Calculated properties

Formula  Theory  Remark  Shortest Nb-Nb distance [Å]
Σ29 (730)[001] symmetric tilt grain boundary in bcc Nb  r²SCAN  may depend on the cell's size  2.55